crystal	system	method	remark	result
hydrogen loss from adsorbed NH3 (NH3* → NH2* + H*) on the Ir(111) slab carrying 1.2 preadsorbed C5H4Me groups per nm²	1.61 nm² surface supercell	harmonic transition-state theory on RPBE//rev-vdW-DF2	-	log10 of the forward rate coefficient in s⁻¹ at 200 °C 0.9; log10 of the forward rate coefficient in s⁻¹ at 300 °C 2.9; log10 of the forward rate coefficient in s⁻¹ at 400 °C 4.4; log10(k_rev/s⁻¹) at 300 °C, per site at unit coverages 7.3
the reaction SiI2* → SiI* + I* on Si-terminated tetragonal MoSi2(112)	-	harmonic transition-state theory on r²SCAN+rVV10//rev-vdW-DF2	the same calculation in rev-vdW-DF2 missed its lab check on barriers; a pose with a barely broken bond is lower	log10 of the forward rate coefficient in s⁻¹ at 200 °C 11.6; log10 of the forward rate coefficient in s⁻¹ at 300 °C 11.7; log10 of the forward rate coefficient in s⁻¹ at 400 °C 11.8
elementary step CHC(O)O* + * → CO2* + CH* on Ru(10-11)	-	harmonic transition-state theory on rev-vdW-DF2	this method missed its lab check on barriers	log10 of the forward rate coefficient in s⁻¹ at 200 °C 7.6; log10 of the forward rate coefficient in s⁻¹ at 300 °C 8.5; log10 of the forward rate coefficient in s⁻¹ at 400 °C 9.2; log10(k_rev/s⁻¹) at 300 °C, per site at unit coverages -0.8
*AlClI2 → *AlClI + *I on theta-CuAl2(001) (Al-terminated)	-	harmonic transition-state theory on rev-vdW-DF2	this method missed its lab check on barriers	log10 of the forward rate coefficient in s⁻¹ at 200 °C 10.9; log10 of the forward rate coefficient in s⁻¹ at 300 °C 11.2; log10 of the forward rate coefficient in s⁻¹ at 400 °C 11.5; log10(k_rev/s⁻¹) at 300 °C, per site at unit coverages 11.2; log10 of the reactive uptake coefficient per gas-surface collision at T = 300 °C 0.0